Formula, Space group, Method, Result
LiSnP, P63mc, LAK, formation energy -0.31 eV/atom
KZr3AsS4, Pmma, r2SCAN+rVV10, volume 24.7 Å³/atom